Formula & Symmetry & System & Functional & Remark & Result \\
\hline
Mo2C (molybdenum hemicarbide) & Pnnm & - & DFT-r2SCAN & without LO-TO splitting & top optical phonon 658 cm⁻¹ \\
P3Sc4Se & Cmmm & - & DFT-r2SCAN & - & plasma energy 4.0 eV; root mean square Fermi speed 0.71 ×10⁶ m/s; states of both spins at Fermi level 0.23 per eV per atom; electron phonon coupling lambda 0.18; transport electron phonon coupling 0.22; phonon energy below which half of the transport coupling lies 28 meV \\
CuLuS2 & P3m1 & - & DFT-r2SCAN & - & vibrational free energy (50 K) 34 meV/atom; vibrational free energy (100 K) 30 meV/atom; vibrational free energy (200 K) 11 meV/atom; vibrational free energy (298 K) -18 meV/atom; vibrational free energy (600 K) -150 meV/atom; vibrational free energy (1000 K) -384 meV/atom \\
Y3InC & Pm-3m & holes & HSE06 + SOC & - & highest power factor over relaxation time (300 K) 5.5 ×10¹⁰ W/(m K² s); highest power factor over relaxation time (600 K) 18 ×10¹⁰ W/(m K² s); highest power factor over relaxation time (900 K) 30 ×10¹⁰ W/(m K² s) \\